Calculated properties

Cu1 Ni2 Sn1 [P-6m2] by PET-OMat-S (machine-learned potential) → frequency of the lowest Γ-point optical mode (negative values denote imaginary frequencies) 132.9 cm⁻¹
HfSe₂ (hafnium diselenide) [P4₂/nmc] by PBEsol → frequency of the lowest Γ-point optical mode (negative values denote imaginary frequencies) -40.20 cm⁻¹
Ga1 N3 Sc2 [Immm] by PBEsol → frequency of the lowest Γ-point optical mode (negative values denote imaginary frequencies) 95.44 cm⁻¹
Co1 Ti1 [Pm-3m], (001) plane strained biaxially by +1.5%, remaining dimensions unchanged by MEAM (force field) → frequency of the lowest Γ-point optical mode (negative values denote imaginary frequencies) 300.4 cm⁻¹
Au1 In1 Mg2 [Pmm2] by PBE → frequency of the lowest Γ-point optical mode (negative values denote imaginary frequencies) 42.79 cm⁻¹
Ge1 Nb1 O8 Zr2 [P-4m2] by MACE-MPA-0 (machine-learned potential) → frequency of the lowest Γ-point optical mode (negative values denote imaginary frequencies) -66.36 cm⁻¹
TiCu [Pmma] by PBE → frequency of the lowest Γ-point optical mode (negative values denote imaginary frequencies) 99.53 cm⁻¹
Pb6 S7 Zn1 [R-3m] by MACE-MPA-0 (machine-learned potential) → frequency of the lowest Γ-point optical mode (negative values denote imaginary frequencies) -60.01 cm⁻¹